Calculated properties

When gamma′-trinickel aluminide (Pm3̄m) is calculated with r2SCAN, the cell volume per atom is 11.0 Å³ per atom.